We ran PBEsol on PtAu2Zn [P4/mmm] (on the lattice of NiAu2Zn) (remark: doubtful) and found that its avg. Fermi velocity vF is 6.395 10⁵ m/s.
We ran optB88-vdW on HfSeH₂ [R3̄m, #166] ((0001)-plane biaxial strain: -2%) and found that its calculated minimum vertical band gap is 0.886 eV.
We ran SevenNet-l3i5 (machine-learned potential) on Na₄Br₂IClF₄ [Amm2, #38] and found that its bulk modulus B is 17 GPa.
We ran r2SCAN+SOC on Sc₂RuNi [P4/mmm, #123] (remark: doubtful) and found that its density of states N(E) averaged over approximately EF ± 0.2 eV is 0.380 states/eV per atom and its avg. Fermi velocity vF is 4.041 10⁵ m/s.
We ran optB88-vdW on ordered Sc₀.₄In₀.₂Ga₀.₄N [C2/m, #12] and found that its electron effective mass m* is 0.55 m0.
When CsLiGeF₆ [P312, #149] is calculated with HSE06, the average volume per atom is 17.1 Å3/atom.
We ran rVV10 on Sr₂H₄SeS₃ [Cm, #8] and found that its formation energy per atom is -0.97 eV atom⁻¹.
When CaMnSi₂O₆ [R3̄, #148] is calculated with PBEsol, the lowest ω_opt(Γ) (< 0 if imaginary) is 110.4 1/cm.
When ordered Sr₀.₅Ca₀.₅S [R3̄m, #166] ((101̄0)-plane biaxial strain: +3%) is calculated with PET-MAD-S 1.6 (machine-learned potential), the strain energy per atom is 15.38 meV atom⁻¹ and the mean in-plane stress (negative in compression) is 3.094 GPa.
When GaAlNSb [Pmn2₁, #31] is calculated with MACE-MPA-0 (machine-learned potential) (remark: doubtful: it relaxed to a cell whose proportions differ from the given one's by over 8%), the Hill shear modulus is 21.15 GPa, the Young's modulus (Voigt–Reuss–Hill average) is 53.94 GPa, the Poisson's ratio (Hill) is 0.275, the speed of sound (longitudinal, polycrystalline) is 3.752 km/s, the polycrystalline transverse sound velocity is 2.090 km/s and the θD from the mean sound velocity is 255.5 K.
When Mg2CdS3 [Cc] (on the lattice of Mg2ZnS3) is calculated with PBEsol (remark: without LO-TO splitting), the maximum zone-center phonon frequency (no LO-TO splitting) is 400 1/cm.
When Nb4N5 [I4/m] (-1.6% biaxial strain in the (001) plane) is calculated with LDA, the density of states N(E) averaged over approximately EF ± 0.2 eV is 0.203 states/eV per atom.
When MgZn3S3Se [Amm2] is calculated with PBEsol0, the calculated band-gap energy is 3.69 eV.
We ran PET-OMAD-S (machine-learned potential) on YAl₃O₆ [R3, #146] (ε_[0001] = +0.75%, uniaxial) and found that its strain energy per atom is 0.514 meV atom⁻¹ and its σ (uniaxial, tension positive) is 2.283 GPa.
When ScAuO₂ [R3̄m, #166] is calculated with LDA, the lowest ω_opt(Γ) (< 0 if imaginary) is 114.0 1/cm.
When SrCoGa [P4/nmm, #129] is calculated with MACE-MPA-0 (machine-learned potential), the formation energy per atom is -0.25 eV atom⁻¹.
When Ba5Ta4O15 [P-3m1] (+3% biaxial strain in the (0001) plane, other dimensions held) is calculated with PBEsol, the strain energy per atom is 24.32 meV atom⁻¹ and the mean in-plane stress (negative in compression) is 8.565 GPa.
When TaNiGa [F4̄3m, #216] is calculated with PET-OMat-S (machine-learned potential), the speed of sound (longitudinal, polycrystalline) is 5.028 km/s, the polycrystalline transverse sound velocity is 2.792 km/s and the θD from the mean sound velocity is 369.1 K.
When HfAuAl [F4̄3m, #216] ((001)-plane biaxial strain: -0.5%) is calculated with LDA, the average volume per atom is 19.5 Å3/atom.
When NaAlTe₂ [C2, #5] is calculated with HSE06, the calculated band-gap energy is 2.94 eV.
When InAl₃N₃P [P3m1, #156] is calculated with HSE06, the calculated band-gap energy is 0.00 eV.
When GaAl₂P₂As [P3m1, #156] is calculated with M06-SX, the calculated minimum vertical band gap is 2.666 eV.
When Sr6Te4SSe [C2/m] is calculated with r²SCAN (remark: doubtful), the electron effective mass m* is 0.39 m0.
We ran HSE06 on Ge₃SeTe₂ [P3m1, #156] and found that its calculated band-gap energy is 0.75 eV.
When CdAlBiS [R3m, #160] is calculated with PBEsol, the lowest ω_opt(Γ) (< 0 if imaginary) is 38.00 1/cm.
When ordered HfS₁.₂₅Te₀.₇₅ [Pm, #6] (ε_[100] = +0.8%, uniaxial) is calculated with rVV10, the density of states N(E) averaged over approximately EF ± 0.4 eV is 0.169 states/eV per atom, the strain energy per atom is 0.493 meV atom⁻¹ and the σ (uniaxial, tension positive) is 0.748 GPa.
When ScCu2GaO4 [P-3m1] is calculated with PBEsol (remark: doubtful), the harmonic average of the effective mass of holes over crystal directions is 1.021 m0.
We ran r2SCAN+D3(BJ)-ATM on FrTl₂NbSe₂S₂ [Fmm2, #42] and found that its direction-averaged optical dielectric constant is 5.835 and its direction-averaged n(0) is 2.416.
When MgSn₄Se₅ [R3̄m, #166] ((0001)-plane biaxial strain: -1%) is calculated with r²SCAN, the average volume per atom is 25.8 Å3/atom.
We ran vdW-DF on ordered MgSn₂S₂.₅Se₀.₅ [Pmm2, #25] and found that its electron effective mass m* is 0.28 m0.
We ran r2SCAN+D3(BJ) on Bi₂S₂Te [C2/m, #12] and found that its formation energy per atom is -0.35 eV atom⁻¹.
We ran DD-r2SCANH on ordered Sr₀.₅Ca₀.₅GeSe₂ [P2/m, #10] ((001)-plane biaxial strain: -2.4%) and found that its calculated minimum vertical band gap is 2.219 eV.